Computed values

Within r2SCAN+rVV10, wurtzite AlN with P on 8.33% of the anion sites (stress-free, Al48P4N44 cell) is found to have a Q$_{Bader}$(Al), mean of 2.48 e, a Q$_{Bader}$(N), mean of -2.49 e and a Q$_{Bader}$(P), mean of -2.37 e.
Within r²SCAN, a random zinc-blende Al0.75In0.25As alloy is found to have a ⟨q$_{Bader}$(Al)⟩ of 2.10 e, a ⟨q$_{Bader}$(In)⟩ of 0.85 e and a ⟨q$_{Bader}$(As)⟩ of -1.79 e.
wz-AlN:Mg,Si with 12.5% Mg and 12.5% Si as percentages of all cation sites (stress-free, one quasi-random Al36Mg6Si6N48 cell) was studied in r2SCAN+rVV10, where its Q$_{Bader}$(Al), mean equals 2.50 e, its Q$_{Bader}$(Si), mean equals 3.15 e, its Q$_{Bader}$(Mg), mean equals 1.69 e and its Q$_{Bader}$(N), mean equals -2.48 e.
Within r2SCAN+rVV10, antipolar orthorhombic (Pbca) ZrO2 with Al on 6.25% of the cation sites, Sc on 6.25% of the cation sites and compensating vacancies on 3.12% of the O sites (stress-free, one quasi-random Zr28Al2Sc2O62 cell) is found to have a Q$_{Bader}$(Al), mean of 2.60 e, a Q$_{Bader}$(Zr), mean of 2.68 e, a Q$_{Bader}$(Sc), mean of 2.12 e and a Q$_{Bader}$(O), mean of -1.36 e.
Within r2SCAN+rVV10, lutetium-doped AlN, hexagonal BN-like polymorph with planarity enforced, 8.33% cation-site doping (clamped to the wurtzite phase's (0001) plane at -2% biaxial strain, one quasi-random Al44Lu4N48 cell) is found to have a Q$_{Bader}$(Al), mean of 2.52 e, a Q$_{Bader}$(Lu), mean of 1.89 e and a Q$_{Bader}$(N), mean of -2.47 e.
wz-AlN:Mg,Mo with 12.5% Mg and 4.17% Mo as percentages of all cation sites (stress-free, one quasi-random Al40Mg6Mo2N48 cell) was studied in r2SCAN+rVV10, where its Q$_{Bader}$(Al), mean equals 2.50 e, its Q$_{Bader}$(Mg), mean equals 1.70 e, its Q$_{Bader}$(Mo), mean equals 2.27 e and its Q$_{Bader}$(N), mean equals -2.39 e.
Within r2SCAN+rVV10, Al-doped tetragonal (P42/nmc) Hf$_{0.5}$Zr$_{0.5}$O$_2$ with Al on 12.5% of cation sites and compensating vacancies on 3.12% of O sites (clamped to the polar phase's (111) plane at +2% biaxial strain, in its own lowest orientation, one quasi-random Hf14Zr14Al4O62 cell) (remark: the tetragonal cell is distorted, and is tetragonal only on average) is found to have a Q$_{Bader}$(Al), mean of 2.58 e, a Q$_{Bader}$(Hf), mean of 2.73 e, a Q$_{Bader}$(Zr), mean of 2.69 e and a Q$_{Bader}$(O), mean of -1.39 e.
Within r2SCAN+rVV10, wurtzite AlN with 16.7% Sc on the cation sublattice ((0001) film at -2% biaxial strain, one quasi-random Al40Sc8N48 cell) is found to have a Q$_{Bader}$(Al), mean of 2.50 e, a Q$_{Bader}$(Sc), mean of 1.87 e and a Q$_{Bader}$(N), mean of -2.40 e.
planar-constrained hexagonal h-Al$_{0.75}$Sc$_{0.25}$N with 4.17% of the cations replaced by Ca and 4.17% by Zr (stress-free, one quasi-random Al32Sc12Zr2Ca2N48 cell) was studied in r2SCAN+rVV10, where its Q$_{Bader}$(Al), mean equals 2.51 e, its Q$_{Bader}$(Zr), mean equals 2.31 e, its Q$_{Bader}$(Sc), mean equals 1.88 e, its Q$_{Bader}$(Ca), mean equals 1.39 e and its Q$_{Bader}$(N), mean equals -2.30 e.
Within r2SCAN+rVV10, antipolar o-Hf$_{0.5}$Zr$_{0.5}$O$_2$ (Pbca) containing 12.5% Al and 6.25% Si on a cation basis plus compensating V_O on 3.12% of the O sublattice (stress-free, one quasi-random Hf13Zr13Al4Si2O62 cell) is found to have a Q$_{Bader}$(Al), mean of 2.59 e, a Q$_{Bader}$(Hf), mean of 2.73 e, a Q$_{Bader}$(Zr), mean of 2.68 e, a Q$_{Bader}$(Si), mean of 3.31 e and a Q$_{Bader}$(O), mean of -1.41 e.
sphalerite-structure Al$_{0.83}$Sc$_{0.17}$N substituted with oxygen on 12.5% of the anion sites and compensating metal vacancies on 4.17% of the cation sites (stress-free, one quasi-random Al38Sc8N42O6 cell) was studied in r2SCAN+rVV10, where its Q$_{Bader}$(Al), mean equals 2.49 e, its Q$_{Bader}$(Sc), mean equals 1.90 e, its Q$_{Bader}$(N), mean equals -2.38 e and its Q$_{Bader}$(O), mean equals -1.66 e.
Within r2SCAN+rVV10, layered hexagonal (held flat) AlN with La on 8.33% of the cation sites (clamped to the wurtzite phase's (0001) plane at -1% biaxial strain, one quasi-random Al44La4N48 cell) is found to have a Q$_{Bader}$(Al), mean of 2.50 e, a Q$_{Bader}$(La), mean of 1.78 e and a Q$_{Bader}$(N), mean of -2.44 e.